Simulation summary

According to r2SCAN meta-GGA, Y2TaRu5B2 in P4/mbm has a reflectance (450 nm) of 52 %, a reflectance (550 nm) of 49 %, a reflectance (633 nm) of 44 % and a reflectance (650 nm) of 43 %. At the r2SCAN meta-GGA level, V5W2Mo5 in C2/m shows a reflectance (450 nm) of 57 %, a reflectance (550 nm) of 58 %, a reflectance (633 nm) of 60 % and a reflectance (650 nm) of 61 %. According to r2SCAN meta-GGA, CaMg5 in P6/mmm has a reflectance (450 nm) of 78 %, a reflectance (550 nm) of 79 %, a reflectance (633 nm) of 79 % and a reflectance (650 nm) of 78 %. According to r2SCAN meta-GGA, Nb3IrPt2 in P4/mmm has a reflectance (450 nm) of 56 %, a reflectance (550 nm) of 60 %, a reflectance (633 nm) of 61 % and a reflectance (650 nm) of 61 %. At the r2SCAN meta-GGA level, HfTi3Sn2C2 in P3m1 shows a reflectance (450 nm) of 48 %, a reflectance (550 nm) of 47 %, a reflectance (633 nm) of 47 % and a reflectance (650 nm) of 47 %. According to r2SCAN meta-GGA, SrRhZn2 in R-3m has a reflectance (450 nm) of 55 %, a reflectance (550 nm) of 61 %, a reflectance (633 nm) of 60 % and a reflectance (650 nm) of 60 %. According to r2SCAN+rVV10, Ba2NiIrSi2 in P-4m2 has a reflectance (450 nm) of 32 %, a reflectance (550 nm) of 44 %, a reflectance (633 nm) of 48 % and a reflectance (650 nm) of 47 %. At the r2SCAN meta-GGA level, La4ScZn5 in P4/mmm shows a reflectance (450 nm) of 64 %, a reflectance (550 nm) of 60 %, a reflectance (633 nm) of 59 % and a reflectance (650 nm) of 59 %. At the r2SCAN meta-GGA level, V7Sn in I4/mmm shows a reflectance (450 nm) of 51 %, a reflectance (550 nm) of 52 %, a reflectance (633 nm) of 54 % and a reflectance (650 nm) of 55 %. According to r2SCAN meta-GGA, TiSi2 in Pnma has a reflectance (450 nm) of 52 %, a reflectance (550 nm) of 53 %, a reflectance (633 nm) of 55 % and a reflectance (650 nm) of 56 %. According to r2SCAN meta-GGA, Sc4InSiC2 in P-6m2 has a reflectance (450 nm) of 40 %, a reflectance (550 nm) of 52 %, a reflectance (633 nm) of 57 % and a reflectance (650 nm) of 57 %. According to r2SCAN meta-GGA, AuAs2Te in P2/m has a reflectance (450 nm) of 75 %, a reflectance (550 nm) of 76 %, a reflectance (633 nm) of 79 % and a reflectance (650 nm) of 79 %.